Simulation summary

r2SCAN gives a sheet of InF an ionization energy of 5.1 eV.